When Al2InBN4 (P-42m) (+3.6% uniaxial strain along [001], other dimensions held) is calculated with HSE06 hybrid DFT, the calculated smallest direct gap is 3.246 eV.
When CdSr2Sb2 (Cmc21) (+1% uniaxial strain along [001], other dimensions held) is calculated with DFT (PBEsol), the lowest Γ-point phonon frequency excluding acoustic modes (imaginary reported as negative) is 50.68 1/cm.
In the lab, PtS2 (P-3m1) shows a band gap of 0.95 eV. When PtS2 (P63mc) is calculated with DD-PBE0, the calculated bandgap is 1.3 eV.
We ran DFT (PBEsol) on ZnCa2O2Br2 (C2/m) (remark: without LO-TO splitting) and found that its highest-frequency Γ mode without LO–TO splitting is 668 1/cm.
When WZrTa2C2 (P3m1) is calculated with DFT (PBEsol) (remark: without LO-TO splitting), the highest-frequency Γ mode without LO–TO splitting is 660 1/cm.
When ScAg2CsP2O8 (P-3m1) is calculated with SevenNet-l3i5 (machine-learned potential), the cell volume per atom is 14 Å^3/atom.
When Ti4C3 (R3m) is calculated with BEEF-vdW (remark: doubtful: it includes the strain energy of another functional's geometry), the enthalpy of formation is -0.8 eV per atom.
We ran r2SCAN meta-GGA on MgRb2GeTe4 (I-42m) (+1.6% biaxial strain in the (100) plane, other dimensions held) (remark: doubtful) and found that its direction-averaged optical dielectric constant is 5.522 and its orientationally averaged refractive index in the long-wavelength limit is 2.350.
When Rb4Br3I (Cmmm) is calculated with GAM, the direction-averaged optical dielectric constant is 2.588 and the orientationally averaged refractive index in the long-wavelength limit is 1.609.
When marcasite iron(II) disulfide (+0.75% biaxial strain in the (001) plane) is calculated with HSE06 hybrid DFT, the calculated bandgap is 2.3 eV.
When Al2Ga3As4Sb (Imm2) is calculated with r2SCAN meta-GGA, the enthalpy of formation is -0.4 eV per atom.
We ran HSE06 hybrid DFT on HfAsP (P4/nmm) and found that its B_0 is 133 GPa.
When ZrCaN2 (R-3m) (+1% biaxial strain in the (0001) plane) is calculated with PET-OMat-S (machine-learned potential), the strain energy per atom is 3.309 meV/atom and the average of the two in-plane principal stresses (tension taken as positive) is 3.908 GPa.
We ran HSE06 hybrid DFT on TaCuSi2 (P4/nmm) and found that its lowest Γ-point phonon frequency excluding acoustic modes (imaginary reported as negative) is 106.8 1/cm.
We ran HSE06 hybrid DFT on BiIn4Cu2SbTe4 (C222) and found that its calculated bandgap is 0.3 eV.
When Pd2PtTi (Cmcm) (on the lattice of TiPtNi2) is calculated with LAK, the DOS near E_F (about ±0.2 eV) is 0.286 states/eV per atom.